Calculated properties

the gas-phase dissociation InH(OMe)⁻ → In(OMe)⁻ + H | ωB97M-V//ωB97X-D3(BJ) (remark: not checked against measurements) | dissociation energy (T = 0 K) 2.62 eV
gas-phase dissociation Mo(NtBu)2Me2⁺ → Mo(NtBu)Me2 + NtBu⁺ (rearranged) | ωB97M-V//ωB97X-D3(BJ) (remark: not checked against measurements; the double hybrid and the other functionals disagree) | dissociation energy (T = 0 K) 3.21 eV